Calculations on Ge substituting for Si (site 3 of 4) in ZrPt3Si4 (space group Pm) (1 in 16) with PET-OMat-S (machine-learned potential) yield a substitution energy E_sub of 0.16 eV.

With PET-MAD-S 1.6 (machine-learned potential), we obtain for Cu substituting for Ge in Co3NiGeSi3 (space group R3) (1 in 4) a substitution energy E_sub of -0.11 eV.

With PET-OMat-S+D3(BJ) (machine-learned potential), we obtain for B substituting for Si (site 1 of 2) in HfZrSi2O8 (space group I-4) (1 in 4) a substitution energy E_sub of 4.08 eV.

Calculations on Ta on the W site (site 2 of 3) in ordered W0.75Mo0.25O3 (space group P4) (on 1 of 6 sublattice sites) with revPBE (remark: doubtful: it includes the strain energy of another functional's geometry) yield a substitution energy E_sub of -0.52 eV.

Calculations on P on the S site in ordered W0.5Mo0.5SSe (space group P-6m2) (on 1 of 8 sublattice sites) with MACE-MPA-0+D3(BJ) (machine-learned potential) yield a substitution energy E_sub of 1.55 eV.

With PBE+D3(BJ), we obtain for Si on the As site (next to 3 Ga and 1 In) in ordered In0.6Ga0.4As0.4Sb0.6 (space group Cm) (on 1 of 6 sublattice sites) (remark: doubtful: it includes the strain energy of another functional's geometry) a substitution energy E_sub of 0.93 eV.

With DFT-PBEsol, we obtain for vanadium on the W site in C15 HfW2 (on 1 of 16 sublattice sites) (remark: doubtful: it includes the strain energy of another functional's geometry) a substitution energy E_sub of 0.01 eV.

Calculations on P on the Se site (next to 3 Mo) in SnMoSe4 (space group P-6m2) (on 1 of 16 sublattice sites) with r2SCAN+rVV10 (remark: doubtful: it includes the strain energy of another functional's geometry) yield a substitution energy E_sub of 1.13 eV.